Computed values

At the r2SCAN level, Al₃(BO₃)₂F₃ [R32, rhombohedral] shows a net moment of 0.0 μB/atom.
At the r2SCAN+rVV10 level, Ba6MgSnO2 [Fm-3m] shows a net moment of 0.2 μB/atom.
According to PBE, Ni₃Al₆Si [R-3m, rhombohedral] has a net moment of 0.0 μB/atom.
At the r2SCAN level, Li2WSe4 [I-42m] shows a net moment of 0.0 μB/atom.
According to r2SCAN+U, Na₂CuMnO₄ [C2/m, monoclinic] (remark: the magnetic order is undecided) has a net moment of 0.2 μB/atom.
At the r2SCAN+U level, Sr₃MnSnO₇ [I4mm, tetragonal] shows a net moment of 0.0 μB/atom.
According to r2SCAN, Mn4Se5 [C2/m] has a net moment of 2.0 μB/atom.
According to r2SCAN, YFe₄P₁₂ [Im-3, cubic] has a net moment of 0.0 μB/atom.
At the r2SCAN+U level, NiF₃ [P-1, triclinic] shows a net moment of 0.2 μB/atom.
At the r2SCAN level, LaEuY₃N₅ [R3m, rhombohedral] (remark: the magnetic order is undecided) shows a net moment of 0.0 μB/atom.
According to PBE, SiC [Aem2, orthorhombic] has a net moment of 0.0 μB/atom.
According to r2SCAN+U, PuVO₃ [Pnma, orthorhombic] (remark: the magnetic order is undecided) has a net moment of 0.0 μB/atom.
According to r2SCAN, KNaO [P4/nmm, tetragonal] has a net moment of 0.0 μB/atom.
According to PBE, ordered Hf₀.₅Ti₀.₅O₂ [I4₁/a, tetragonal] has a net moment of 0.0 μB/atom.
According to r2SCAN, Li₂RhP [P6₃/mmc, hexagonal] has a net moment of 0.0 μB/atom.
At the r2SCAN level, Sr₅Fe₃O₁₀ [P4/mmm, tetragonal] shows a net moment of 0.0 μB/atom.
At the r2SCAN level, Rh₂VGe [I4/mmm, tetragonal] shows a net moment of 0.0 μB/atom.
At the r2SCAN level, Na₅Cr₂Nb₃O₁₀ [R3m, rhombohedral] shows a net moment of 0.0 μB/atom.
At the r2SCAN level, K2PbO3 [Pnma] shows a net moment of 0.0 μB/atom.
At the PBE level, LiW₂CN₂ [P6₃/mmc, hexagonal] shows a net moment of 0.0 μB/atom.
At the r2SCAN level, Li₄Co₅O₁₀ [C2/m, monoclinic] (remark: the magnetic order is undecided) shows a net moment of 0.1 μB/atom.
According to r2SCAN, YGeAs [P3m1, trigonal] has a net moment of 0.0 μB/atom.
According to r2SCAN, Tl2CO3·H2O [C2] has a net moment of 0.0 μB/atom.
According to r2SCAN, Li₂Y₂Co₁₅ [R-3m, rhombohedral] has a net moment of 1.3 μB/atom.